Computed values

guanajuatite (bismuth selenide), +0.75% shear, axes [010] and [001] | PBE0-1/3 | calculated band gap: 2.6 eV [expt.: unstrained Bi2Se3 (phase not stated): band gap = 0.3 eV (approximate value)]
PtZr₈ (I4/mmm, #139) | r2SCAN | density of states within about 0.2 eV of the Fermi level: 1.425 states/eV per atom